- Zr4Os3 (I4/mmm), nonmagnetic calculation: r2SCAN meta-GGA enthalpy of formation -0.5 eV/atom
- MnCoNiAl (F-43m): HSE06 hybrid DFT enthalpy of formation -0.5 eV/atom
- SnO (R3c): rev-vdW-DF2 enthalpy of formation -1.3 eV/atom; vs measured: SnO (romarchite, P4/nmm): formation enthalpy = -280.71 kJ/mol
- Mg2IrGa (F-43m): r2SCAN meta-GGA enthalpy of formation -0.3 eV/atom
- CsBr7 (R-3m): HSEsol enthalpy of formation -0.4 eV/atom
- ZrCrSi (P4/nmm): GGA-PBE enthalpy of formation -0.6 eV/atom
- LiMnPdGe (F-43m): r2SCAN meta-GGA enthalpy of formation -0.4 eV/atom
- Fe2RhPd (P4/mmm): r2SCAN meta-GGA enthalpy of formation -0.1 eV/atom
- CoVF9 (P1): r2SCAN+U enthalpy of formation -2.2 eV/atom
- rubidium ferrite (Pna2_1): r2SCAN+U+rVV10 enthalpy of formation -1.8 eV/atom
- BaMg2MnH8 (P-3m1): r2SCAN meta-GGA enthalpy of formation -0.4 eV/atom
- InSnCl3 (Pna2_1): HSEsol enthalpy of formation -0.9 eV/atom
- VSiO4 (I4_1md): r2SCAN+U enthalpy of formation -2.7 eV/atom
- K3Ca2La3S8 (R-3m): r2SCAN meta-GGA enthalpy of formation -2.2 eV/atom
- HgHf(BO3)2 (P1): r2SCANh enthalpy of formation -2.4 eV/atom
- V2O3 (Ia-3): r2SCAN meta-GGA enthalpy of formation -2.6 eV/atom; vs measured: V2O3 (R-3c): formation enthalpy = -1210 kJ/mol (298 K)
- Tl2CuNiF6 (P4/mbm): r2SCAN+rVV10 enthalpy of formation -2.0 eV/atom
- LaAgSn (F-43m): r2SCAN meta-GGA enthalpy of formation -0.7 eV/atom
- Li4MoO5 (P-1): r2SCAN meta-GGA enthalpy of formation -2.3 eV/atom
- Sn3Ge2Br8 (P-3m1): r2SCAN+rVV10 enthalpy of formation -0.7 eV/atom
- Li2MnWO6 (R3): r2SCAN+U enthalpy of formation -2.2 eV/atom
- MnRuBr6 (P312): r2SCAN+U+rVV10 enthalpy of formation -0.7 eV/atom
- CaMnSn (P-62m): r2SCAN meta-GGA enthalpy of formation -0.5 eV/atom
- SrLaNI2 (C2/m): r2SCAN+rVV10 enthalpy of formation -1.8 eV/atom